DFT results

r²SCAN run on melt-quenched amorphous InGaZnO4 (quench rate 3 K/ps), O atom (bonded to 2 Ga and 1 Zn at 1.82 to 1.95 Å), defect-free, quenched sample 5 (remark: such values missed their lab check; a learned potential made the glass) finished: ¹⁷O quadrupolar coupling constant C_Q = 5.08 MHz, electric field gradient asymmetry parameter = 0.32